formula; case; method; remark; ground-state Bader charge of Co [e]; Bader charge of Co with the core hole (hole charge included) [e]; ground-state local spin moment of Co [μB]; local spin moment of Co in the presence of the core hole [μB]
clean Co(0001); "surface Co atom (bonded to 9 Co, and to Ga of the adsorbate; level with the adsorbate-free surface's top heavy atom; one of 3 alike) beside reacted GaCl3 (split into ClGa (on Co) and 2 × Cl (on Co)), coverage 1.19 × 10¹⁴ cm⁻²"; r2SCAN on r2SCAN+rVV10 geometries; other products may be lower; -0.11; -0.19; 1.70; 0.40